DFT results

DFT (r2SCAN) predicts that Zn$_{2}$KBO$_{3}$Cl$_{2}$ [R32] has a lowest optical-branch frequency at the BZ center (negative for an imaginary mode) of 42.84 cm^-1, an average high-frequency dielectric constant of 2.397, a directionally averaged long-wavelength refractive index of 1.548 and a birefringence (n$_{e}$ − n$_{o}$) of -0.003. PET-OMat-S (machine-learned potential) gives V$_{3}$Mo$_{2}$ [R$\bar{3}$m, no. 166] (uniaxial strain ε = -0.75% along [0001]) a lowest optical-branch frequency at the BZ center (negative for an imaginary mode) of 196.7 cm^-1. DFT (r2SCAN) gives Zn$_{4}$SSe$_{2}$Te [Pmm2, no. 25] ([100], [010] shear strain component = +1.2%) a lowest optical-branch frequency at the BZ center (negative for an imaginary mode) of 53.47 cm^-1. DFT (r2SCAN) gives MgBe$_{2}$Zn$_{2}$Se$_{5}$ [R3m, no. 160] a lowest optical-branch frequency at the BZ center (negative for an imaginary mode) of 36.59 cm^-1, a direction-averaged lattice contribution to the thermal conductivity at 300 K of 12.42 W/(m·K), a 300 K lattice thermal conductivity (LTC) transverse to the c axis of 15.07 W/(m·K) and a Tr(κ$_{L}$)/3 at 300 K with zero isotopic mass variance of 13.21 W/(m·K). DFT (PBEsol) gives Rb$_{3}$SO$_{4}$F [P$\bar{4}$3m, no. 215] a lowest optical-branch frequency at the BZ center (negative for an imaginary mode) of 22.25 cm^-1, an average high-frequency dielectric constant of 2.266, a directionally averaged long-wavelength refractive index of 1.506 and a birefringence (n$_{e}$ − n$_{o}$) of 0.000. DFT (PBEsol) predicts that ZnGeO$_{3}$ [Amm2, no. 38] has a lowest optical-branch frequency at the BZ center (negative for an imaginary mode) of 43.50 cm^-1. optPBE-vdW predicts that TaPd$_{2}$ [Immm, no. 71] (under biaxial strain of +1.2% in the (001) plane) has a lowest optical-branch frequency at the BZ center (negative for an imaginary mode) of 106.7 cm^-1. DFT (r2SCAN) gives Co$_{3}$NiRu$_{4}$ [Im$\bar{3}$m, no. 229] a lowest optical-branch frequency at the BZ center (negative for an imaginary mode) of -111.2 cm^-1. DFT (PBEsol) predicts that ordered ZnSe$_{0.5}$Te$_{0.5}$ [P3m1, no. 156] (under 2 GPa pressure) has a lowest optical-branch frequency at the BZ center (negative for an imaginary mode) of 26.84 cm^-1. HSE06+D3 gives Sr4Cl3FAt4 [I-42m] a lowest optical-branch frequency at the BZ center (negative for an imaginary mode) of -31.78 cm^-1. DFT (PBEsol) predicts that CsH$_{2}$I [Pmmn, no. 59] has a lowest optical-branch frequency at the BZ center (negative for an imaginary mode) of -156.9 cm^-1, an average high-frequency dielectric constant of 2.951 and a directionally averaged long-wavelength refractive index of 1.718. DFT (PBEsol) gives NiS$_{2}$ [Pnnm, no. 58] (constrained to the NiSe$_{2}$ lattice) a lowest optical-branch frequency at the BZ center (negative for an imaginary mode) of 71.06 cm^-1. PET-MAD-S 1.6 (machine-learned potential) gives LaYCu$_{2}$Ge$_{2}$ [P$\bar{3}$m1, no. 164] a lowest optical-branch frequency at the BZ center (negative for an imaginary mode) of 82.24 cm^-1. MACE-MPA-0 (machine-learned potential) predicts that ordered Sr$_{0.2}$Ca$_{0.8}$S [C2/m, no. 12] has a lowest optical-branch frequency at the BZ center (negative for an imaginary mode) of 93.53 cm^-1. hybrid DFT (HSE06) gives L12 PdCu$_{3}$ [Pm$\bar{3}$m, no. 221] a lowest optical-branch frequency at the BZ center (negative for an imaginary mode) of 143.0 cm^-1. DFT-LDA predicts that tetradymite (Bi$_{2}$Te$_{2}$S) (uniaxial strain ε = -2% along [11$\bar{2}$0]) has a lowest optical-branch frequency at the BZ center (negative for an imaginary mode) of 43.46 cm^-1. DFT (r2SCAN) predicts that CoNiAl2 [P4/mmm] has a lowest optical-branch frequency at the BZ center (negative for an imaginary mode) of 192.0 cm^-1. DFT (PBEsol) predicts that Ba$_{2}$Ta$_{2}$O$_{7}$ [Imma, no. 74] (constrained to the Ba$_{2}$Bi$_{2}$O$_{7}$ lattice) has a lowest optical-branch frequency at the BZ center (negative for an imaginary mode) of -227.2 cm^-1. DFT (r2SCAN) predicts that NaAlSe$_{2}$ [C2/c, no. 15] ((001)-plane biaxial strain: +1.6%, cell clamped out of plane) has a lowest optical-branch frequency at the BZ center (negative for an imaginary mode) of 59.32 cm^-1. r2SCAN+D3(BJ) gives LiBSe2 [I-42d] (at 3 GPa) a lowest optical-branch frequency at the BZ center (negative for an imaginary mode) of 95.20 cm^-1, an average high-frequency dielectric constant of 5.905, a directionally averaged long-wavelength refractive index of 2.430 and a birefringence (n$_{e}$ − n$_{o}$) of -0.003. GFN1-xTB (tight binding) gives ordered Ga$_{0.625}$In$_{0.375}$N [P3m1, no. 156] a lowest optical-branch frequency at the BZ center (negative for an imaginary mode) of 32.55 cm^-1. DFT (r2SCAN) predicts that In$_{3}$Al$_{2}$P$_{3}$Sb$_{2}$ [R3m, no. 160] (constrained to the In$_{3}$Al$_{2}$As$_{3}$Sb$_{2}$ lattice) has a lowest optical-branch frequency at the BZ center (negative for an imaginary mode) of 33.55 cm^-1. DFT (r2SCAN) predicts that YTiZr [P3m1, no. 156] (constrained to the YScZr lattice) has a lowest optical-branch frequency at the BZ center (negative for an imaginary mode) of 51.91 cm^-1. r2SCAN+D3(BJ) predicts that CaLaAsS [R3m, no. 160] has a lowest optical-branch frequency at the BZ center (negative for an imaginary mode) of 119.5 cm^-1. HSE06+D3(BJ) gives CO$_{2}$ [R$\bar{3}$c, no. 167] a lowest optical-branch frequency at the BZ center (negative for an imaginary mode) of 10.20 cm^-1. PET-OMAD-S (machine-learned potential) gives Ga$_{2}$Al$_{2}$N$_{3}$P [Pmm2, no. 25] a lowest optical-branch frequency at the BZ center (negative for an imaginary mode) of 128.7 cm^-1. DFT (PBEsol) predicts that TiNiGa [P$\bar{6}$2m, no. 189] (under biaxial strain of +0.5% in the (10$\bar{1}$0) plane) has a lowest optical-branch frequency at the BZ center (negative for an imaginary mode) of 129.1 cm^-1. hybrid DFT (HSE06) predicts that Co$_{4}$PtAl$_{5}$ [P4/mmm, no. 123] ([110], [001] shear strain component = +3.38%) has a lowest optical-branch frequency at the BZ center (negative for an imaginary mode) of 48.52 cm^-1. PET-OMat-S (machine-learned potential) predicts that AgLi$_{2}$PS$_{4}$ [I$\bar{4}$2m, no. 121] ([100], [001] shear strain component = +4.5%) has a lowest optical-branch frequency at the BZ center (negative for an imaginary mode) of 51.87 cm^-1. PET-OMat-S (machine-learned potential) predicts that NbGe2 [Fddd] has a lowest optical-branch frequency at the BZ center (negative for an imaginary mode) of 102.8 cm^-1. EAM (force field) gives Ta$_{2}$W$_{4}$Mo [R$\bar{3}$m, no. 166] (uniaxial strain ε = -0.8% along [0001]) a lowest optical-branch frequency at the BZ center (negative for an imaginary mode) of 112.5 cm^-1. PET-MAD-S 1.6 (machine-learned potential) gives Ru$_{4}$RhPt [P$\bar{6}$m2, no. 187] a lowest optical-branch frequency at the BZ center (negative for an imaginary mode) of 66.37 cm^-1.